Calculated properties

DFT-PBEsol run on Sn2HfRuO6 in P4/mmm, at 16 GPa finished: relative volume change = -6.978 %
PBE+D3(BJ) run on WSSe in R3m, at 2 GPa finished: relative volume change = -3.308 %
DFT-PBEsol run on In4Ga2PAs5 in P3m1, at 4.5 GPa finished: relative volume change = -6.327 %
DFT-PBE run on TaW2Mo2C5 in P3m1, at 3 GPa finished: relative volume change = -0.844 %
DFT-PBEsol run on ScZrRu3Ni3 in P-4m2, at 5 GPa finished: relative volume change = -2.306 %
DFT-PBEsol run on FeNiSn2 in P6/mmm, at 6 GPa finished: relative volume change = -4.274 %
DFT-PBEsol run on Ti2Ag in I4/mmm, at 3 GPa finished: relative volume change = -2.287 %
DFT (r2SCAN) run on hexagonal close-packed osmium, at 2.5 GPa finished: relative volume change = -0.565 %
DFT-PBE run on Mo2RhNiAl4 in R-3m, at 12 GPa finished: relative volume change = -6.158 %
DFT-PBE run on Na4PNF2 in P3m1, at 3 GPa finished: relative volume change = -9.330 %
DFT-PBE run on ordered Ta0.4Nb0.6N in R-3m, at 5 GPa finished: relative volume change = -1.536 %
DFT-PBEsol run on Ca2ScNbO6 in P4/mmm, at 4.5 GPa finished: relative volume change = -2.526 %